First-principles data

Calculations on trigonal HfTe2 in #164 (ε_[0001] = +1.2%, uniaxial) with LDA (VWN) yield an average DOS within approximately ±0.2 eV of the Fermi level of 0.313 states/eV per atom and an average Fermi velocity of 5.220 10⁵ m/s.

With PET-OMat-S (machine-learned potential), we obtain for WC-type NbN in P-6m2 (at 8 GPa) (remark: without LO-TO splitting) an ω_max(Γ) of 560 cm-1.

With B3LYP, we obtain for rhombohedral Ge2SeTe in #166 a theoretical minimum direct energy gap of 1.126 eV.

Calculations on MoCrO6 in Amm2 with rev-vdW-DF2 yield a direction-averaged hole mass m_h (harmonic mean) of 1.540 m₀.